With r²SCAN, we obtain for substitutional Pt on the Au site in Au4 Ca1 Cd2 [I4/mmm] (site fraction 1/16) a density of states within about 0.4 eV of the Fermi level of 0.281 states/eV per atom.

Calculations on V3C2 [R-3c] with LDA yield a density of states within about 0.4 eV of the Fermi level of 0.586 states/eV per atom.

With HSE06, we obtain for Fe2 O9 Sn1 Sr3 [P3̄m1] a density of states within about 0.4 eV of the Fermi level of 0.053 states/eV per atom, a spin polarisation near the Fermi level of 93.38 % and a largest spin moment on one atom of 3.650 μB.

Calculations on a neutral Pt antisite on the Si site (4-fold site) in Ni1 Pt4 Si3 Sr2 [P4̄m2] (supercell size: 30 atoms) with r²SCAN yield a density of states within about 0.4 eV of the Fermi level of 0.562 states/eV per atom.